Simulation summary

According to PBEsol+D3(BJ), SnBiTe3 (space group R-3) has a formation energy of -0.14 eV per atom. At the r2SCAN meta-GGA level, Lu₂Si₂S₇ (space group C2/m, no. 12) shows a shear modulus (VRH average) of 30.14 GPa, a Young's modulus E in the Hill approximation of 78.56 GPa, a ν_VRH of 0.303, a longitudinal sound velocity vl (polycrystalline) of 5.147 km s⁻¹ and a polycrystalline transverse sound velocity of 2.736 km s⁻¹. At the HSE06 hybrid DFT level, Na₄GaCl₅ (space group C2/m, no. 12) (under biaxial strain of +1% in the (001) plane) shows a d_max from Cl to its first coordination shell of 3.015 Å and a strain perpendicular to the (001) plane of -0.744 %. At the BEEF-vdW level, LaAu₂Si₂ (space group P4/nmm, no. 129) (constrained to the UAu₂Si₂ lattice) shows a density of states within about 0.2 eV of the Fermi energy of 0.306 states/eV per atom. At the AM05 level, AgScInAl (space group Pmmm, no. 47) shows a formation energy of -0.33 eV per atom. According to MACE-MPA-0 (machine-learned potential), Ag₄In₃ (space group I4/mmm, no. 139) has a formation energy of -0.02 eV per atom. According to rev-vdW-DF2, ScSiSe₃ (space group R3̄, no. 148) (under biaxial strain of +4.5% in the (0001) plane) has a V/N of 25.7 Å3/atom. According to r2SCAN meta-GGA, Ti₂Ru₇ (space group Fmmm, no. 69) has a d_max from Ti to its first coordination shell of 3.237 Å. At the DFT-LDA level, RuCu₅Al (space group R3m, no. 160) (remark: doubtful: it includes the strain energy of another functional's geometry) shows a formation energy of 0.09 eV per atom. At the HSE06 hybrid DFT level, WV2CN2 (space group I4/mmm) shows a formation energy of -0.50 eV per atom. According to PET-OMat-S (machine-learned potential), CrNi₂AuN (space group P4/mmm, no. 123) (remark: not the ground state) has an elastic stiffness constant C44 of 67.49 GPa, a ν_VRH of 0.309, a longitudinal sound velocity vl (polycrystalline) of 4.978 km s⁻¹, a polycrystalline transverse sound velocity of 2.617 km s⁻¹ and a Debye temperature ΘD from the average sound velocity of 384.3 K. According to r2SCAN meta-GGA, SnCl2F (space group I4/mmm) has a calculated minimum direct energy gap of 2.460 eV. According to DFT (PBEsol), Ta7Mo (space group P4/mmm) (+2% biaxial strain in the (001) plane, other dimensions held) has a density of states within about 0.2 eV of the Fermi energy of 1.272 states/eV per atom and an average in-plane normal stress (+ tensile, − compressive) of 8.658 GPa. According to r2SCAN+rVV10, NbCr3C2N2 (space group C2/m) (remark: doubtful: it includes the strain energy of another functional's geometry) has a formation energy of -0.35 eV per atom. According to vdW-DF-C09, BaSrTe2 (space group P4/mmm) has a calculated electronic band gap of 1.90 eV. At the DFT (PBEsol) level, Rb₃VTe₄ (space group I4̄3m, no. 217) shows a V/N of 40.0 Å3/atom.